First-principles data

CeHCl2 (space group P63/mmc) | r2SCAN+rVV10 (remark: the magnetic order is undecided) | net magnetic moment μ: 0.00 μ_B/atom